L12 HfPt3 (Pm-3m) was studied in r2SCAN meta-GGA, where its mean density of states in a window of roughly ±0.4 eV centred on EF equals 0.118 states/eV per atom and its maximum zone-centre vibrational frequency of the computational cell equals 178.3 cm-1.
cubic indium tin bismuth antimonide (In4Sn4BiSb3) (#215) was studied in DFT-LDA (remark: doubtful), where its mean density of states in a window of roughly ±0.4 eV centred on EF equals 0.488 states/eV per atom.
Within HSE06 hybrid DFT, orthorhombic TaNb2Co6Ga3 intermetallic (#71) is found to have a mean density of states in a window of roughly ±0.4 eV centred on EF of 0.290 states/eV per atom, a spin polarization around the Fermi energy of -15.57 %, a maximum local spin moment of 1.444 μB and an excess enthalpy over a mechanical mixture of Fm-3m TaCo2Ga and Fm-3m NbCo2Ga of 0.738 meV/atom.
Ca2Mn2Rh2As3P (C2) was studied in DFT (PBEsol) (remark: doubtful: it relaxed to a cell whose proportions differ from the given one's by over 8%), where its mean density of states in a window of roughly ±0.4 eV centred on EF equals 0.578 states/eV per atom, its G_VRH equals 61.86 GPa, its E_VRH equals 154.7 GPa, its maximum zone-centre vibrational frequency of the computational cell equals 410.7 cm-1, its excess enthalpy over a mechanical mixture of I-4m2 CaMnRhP2 and I-4m2 CaMnRhAs2 equals 0.766 meV/atom and its ν_VRH equals 0.251.
orthorhombic Y6Zn3Al2Ga intermetallic (#71) was studied in DFT (PBEsol), where its mean density of states in a window of roughly ±0.4 eV centred on EF equals 0.642 states/eV per atom, its G_VRH equals 42.29 GPa, its E_VRH equals 105.5 GPa, its maximum zone-centre vibrational frequency of the computational cell equals 259.9 cm-1, its excess enthalpy over a mechanical mixture of Fm-3m Y2ZnAl and Fm-3m Y2ZnGa equals -1.275 meV/atom and its ν_VRH equals 0.247.
monoclinic Sc6NiRu2Ir3 intermetallic (#12) was studied in mBEEF, where its mean density of states in a window of roughly ±0.4 eV centred on EF equals 0.340 states/eV per atom.
tetragonal Ca2In2La4OS (#139) was studied in SG4, where its mean density of states in a window of roughly ±0.4 eV centred on EF equals 0.608 states/eV per atom.
Within DFT (PBEsol), monoclinic Ge2O12Y5 (#12) is found to have a mean density of states in a window of roughly ±0.4 eV centred on EF of 0.649 states/eV per atom, a G_VRH of 72.40 GPa, an E_VRH of 189.6 GPa, a ν_VRH of 0.309, an aggregate compressional wave velocity VP of 6.934 km s⁻¹ and a transverse wave speed cT in a polycrystalline solid of 3.646 km s⁻¹.
GdIr2Si2 (I4/mmm) (-2% biaxial strain in the (001) plane) was studied in rev-vdW-DF2+U+SOC, where its mean density of states in a window of roughly ±0.4 eV centred on EF equals 0.353 states/eV per atom, its maximum local spin moment equals 6.885 μB and its largest absolute orbital contribution to an atom's magnetic moment equals 0.000 μB.
Ba3SrGa4Si4 (P-6m2) (-2.25% uniaxial strain along [0001], other dimensions held) was studied in HISS, where its mean density of states in a window of roughly ±0.4 eV centred on EF equals 0.337 states/eV per atom, its strain energy equals 3.898 meV/atom and its stress along the uniaxial loading direction (positive for tension) equals -2.118 GPa.
orthorhombic Cd3Ag intermetallic (#65) was studied in DFT (PBEsol), where its mean density of states in a window of roughly ±0.4 eV centred on EF equals 0.303 states/eV per atom and its maximum zone-centre vibrational frequency of the computational cell equals 159.3 cm-1.
Sc6CuAuIn4 (I4/mmm) was studied in r2SCAN meta-GGA, where its mean density of states in a window of roughly ±0.4 eV centred on EF equals 0.737 states/eV per atom, its maximum zone-centre vibrational frequency of the computational cell equals 247.4 cm-1 and its excess enthalpy over a mechanical mixture of P4/mmm Sc3AuIn2 and P4/mmm Sc3CuIn2 equals 3.083 meV/atom.
Within r²SCAN-L, rhombohedral Mg2CoCu3 intermetallic (#166) is found to have a mean density of states in a window of roughly ±0.4 eV centred on EF of 0.886 states/eV per atom.
orthorhombic titanium tantalum carbide (TiTa2C2) (#71) was studied in r2SCAN meta-GGA, where its mean density of states in a window of roughly ±0.4 eV centred on EF equals 0.442 states/eV per atom.
Within r²SCAN+SOC, trigonal CGeSi2 (#156) is found to have a mean density of states in a window of roughly ±0.4 eV centred on EF of 0.146 states/eV per atom.
monoclinic Mg3HfZr5 intermetallic (#8) was studied in DFT (PBEsol), where its mean density of states in a window of roughly ±0.4 eV centred on EF equals 0.862 states/eV per atom, its G_VRH equals 39.68 GPa, its E_VRH equals 100.6 GPa, its maximum zone-centre vibrational frequency of the computational cell equals 241.9 cm-1, its excess enthalpy over a mechanical mixture of R-3m MgZr2 and R-3m MgHf2 equals 0.969 meV/atom and its ν_VRH equals 0.268.
orthorhombic BGa3P6Sb2 (#25) was studied in DFT (PBEsol), where its mean density of states in a window of roughly ±0.4 eV centred on EF equals 0.148 states/eV per atom.
tetragonal IrRhPt10 intermetallic (#139) (at 3 GPa) was studied in HSE06 hybrid DFT, where its mean density of states in a window of roughly ±0.4 eV centred on EF equals 1.097 states/eV per atom.
tetragonal Mg9InSn2 intermetallic (#123) was studied in r2SCAN meta-GGA, where its mean density of states in a window of roughly ±0.4 eV centred on EF equals 0.359 states/eV per atom.
Within DFT (PBEsol), monoclinic Ag4GeS6Si (#8) is found to have a mean density of states in a window of roughly ±0.4 eV centred on EF of 0.115 states/eV per atom and a maximum zone-centre vibrational frequency of the computational cell of 549.1 cm-1.
4Hb-TaS2 (P63/mmc) was studied in optB88-vdW, where its mean density of states in a window of roughly ±0.4 eV centred on EF equals 0.551 states/eV per atom.
Within r2SCAN meta-GGA, monoclinic BaCoIrCu intermetallic (#8) is found to have a mean density of states in a window of roughly ±0.4 eV centred on EF of 0.580 states/eV per atom, a spin polarization around the Fermi energy of -13.58 %, a maximum zone-centre vibrational frequency of the computational cell of 275.0 cm-1, a maximum local spin moment of 1.830 μB and an excess enthalpy over a mechanical mixture of R3m BaIr2Cu and R3m BaCo2Cu of -67.29 meV/atom.
Within optB86b-vdW, monoclinic Al5As3In2N4 (#8) (at the lattice parameters of In2Ga5N4As3) is found to have a mean density of states in a window of roughly ±0.4 eV centred on EF of 0.094 states/eV per atom.
Within HSE03, hexagonal ScTi5 intermetallic (#189) is found to have a mean density of states in a window of roughly ±0.4 eV centred on EF of 0.758 states/eV per atom.